DFT results

| formula | symmetry | method | bulk modulus [GPa] |
|---|---|---|---|
| Fe3Ag3Au2 | No. 123 | r2SCAN meta-GGA | 131 |
| LuYGeAs | No. 160 | r2SCAN+rVV10 | 79 |
| beryllium tungstate | No. 141 | r2SCAN meta-GGA | 284 |
| ScSiSe | No. 129 | DFT (PBEsol) | 93 |